Calculated properties

crystal & space group & case & functional & lowest optical-branch frequency at the BZ center (negative for an imaginary mode) [1/cm] \\
\hline
3R-NbS2 & R3m & +4.5% shear strain between [11-20] and [0001] & rVV10 & 200.5 \\
Cs2AuF & R-3m & - & DFT (PBEsol) & 44.26 \\